| Compound | Symmetry | Method | Remark | Alloy formation enthalpy from the P4/mmm parent compounds Ti₂NbPd and Ti₂NbNi [meV atom⁻¹] |
|---|---|---|---|---|
| Ti₆Nb₃Ni₂Pd | #65 | LDA | doubtful: it includes the strain energy of another functional's geometry | 7.181 |